crystal	case	theory	remark	result
slab of GaN with Si₃N₄-covered polar faces	N dangling bond (backed by two Si and one Ga) (charge -1; 1.2 Å into the amorphous Si3N4 from the interface at the Ga face (0001) of GaN; nearest its centre are N at 0.0 Å, Si at 1.7 Å and Si at 1.7 Å) in a stack	PBEsol on HSE06 geometries	atoms' shifts narrowly missed their lab check; one small model of the interface	defect-induced initial-state N 1s binding-energy shift averaged over 2 atoms 2.9 Å from the defect center -0.51 eV; defect-induced initial-state N 1s binding-energy shift for one atom 3.0 Å from the defect center (lower-valued of 2 site types at that distance) -0.60 eV; initial-state ΔBE(N 1s) due to the defect (single atom, higher ΔBE of 2 site types 3.0 Å from defect center) -0.46 eV; initial-state contribution to the defect-induced Ga 2p binding-energy shift of an atom 3.1 Å from the defect's center -0.42 eV; initial-state contribution to the defect-induced N 1s binding-energy shift of an atom 3.1 Å from the defect's center -0.50 eV; initial-state contribution to the defect-induced Si 2p binding-energy shift of an atom 3.3 Å from the defect's center -0.45 eV
orthorhombic Hf0.5Zr0.5O2 between TiN(111) electrodes with 5.6 more O per nm²	O vacancy (1.5 Å outside the electrode's outer plane that the polarization points towards; nearest its centre are N at 0.0 Å, Hf at 2.1 Å and Ti at 2.1 Å) in a stack	PBEsol on r2SCAN geometries	atoms' shifts narrowly missed their lab check; one small model of the interface; the oxide has a head-to-head domain wall; includes a wider rearrangement of the stack; atoms move off their sites	initial-state contribution to the defect-induced N 1s binding-energy shift of an atom 0.0 Å from the defect's center -0.50 eV; initial-state contribution to the defect-induced Hf 4f binding-energy shift of an atom 2.1 Å from the defect's center -0.49 eV; initial-state contribution to the defect-induced Ti 2p binding-energy shift of an atom 2.1 Å from the defect's center -0.39 eV; defect-induced initial-state Ti 2p binding-energy shift for one atom 2.2 Å from the defect center (lower-valued of 2 site types at that distance) -0.27 eV; initial-state ΔBE(Ti 2p) due to the defect (single atom, higher ΔBE of 2 site types 2.2 Å from defect center) 0.02 eV; initial-state contribution to the defect-induced Hf 4f binding-energy shift of an atom 2.2 Å from the defect's center -0.27 eV
nitrided SiO₂ on the (0001) and (000-1) faces of 4H-SiC	interstitial H (charge +1; at the interface at the C face (000-1) of 4H-SiC; nearest its centre are H at 0.0 Å, N at 1.0 Å and O at 2.0 Å) in a stack	PBEsol on HSE06 geometries	atoms' shifts narrowly missed their lab check; one small model of the interface	initial-state contribution to the defect-induced N 1s binding-energy shift of an atom 1.0 Å from the defect's center 2.20 eV; initial-state contribution to the defect-induced O 1s binding-energy shift of an atom 2.0 Å from the defect's center 0.84 eV; initial-state contribution to the defect-induced O 1s binding-energy shift of an atom 2.3 Å from the defect's center 0.68 eV; initial-state contribution to the defect-induced Si 2p binding-energy shift of an atom 2.3 Å from the defect's center 0.74 eV; defect-induced initial-state Si 2p binding-energy shift for one atom 2.4 Å from the defect center (lower-valued of 2 site types at that distance) 0.67 eV; initial-state ΔBE(Si 2p) due to the defect (single atom, higher ΔBE of 2 site types 2.4 Å from defect center) 0.78 eV
SiO2 on Si3N4	interstitial Si (charge 0; 6.6 Å into the amorphous Si3N4 from the interface; nearest its centre are Si at 0.0 Å, N at 1.8 Å and N at 1.8 Å) in a stack	PBEsol on HSE06 geometries	atoms' shifts narrowly missed their lab check; one small model of the interface; includes a wider rearrangement of the stack; a bond of the stack has broken	defect-induced N 1s XPS binding energy shift in the initial-state approximation for an atom located 1.8 Å from the center of the defect, ranked 3rd of the 3 types there in descending order of value -0.62 eV; initial-state N 1s core-electron binding energy shift (ΔCEBE) induced by the defect on one atom lying 1.8 Å from its centre, the 2nd of 3 classes at that radius from highest to lowest value -0.54 eV; defect-induced initial-state N 1s binding-energy shift for one atom 1.8 Å from the defect center (highest value among 3 site types at that distance) -0.12 eV; initial-state contribution to the defect-induced Si 2p binding-energy shift of an atom 2.4 Å from the defect's center -0.42 eV; defect-induced initial-state Si 2p binding-energy shift for one atom 2.8 Å from the defect center (lower-valued of 2 site types at that distance) -0.66 eV; initial-state ΔBE(Si 2p) due to the defect (single atom, higher ΔBE of 2 site types 2.8 Å from defect center) -0.05 eV